compound; case; theory; remark; ΔE‡ (from the adsorbed state) [eV]; transition-state energy referenced to the reactants at infinite separation [eV]
non-crystalline Si₃N₄ with 4.3 surface NH₂ and 4.3 surface NH per square nanometer; "reaction EtSH → SEt* + H* (by S-H scission, opening one of the surface's Si-N bonds; EtSH = ethanethiol), slab cell with a surface area of 1.16 nm²"; HSE06-D3(BJ)//r2SCAN+rVV10; "r2SCAN+rVV10 missed its lab check on barriers; its edge-sharing tetrahedra may be unusually reactive; one patch of a glass that a learned potential made; the slab has a lower form"; 0.78; 0.02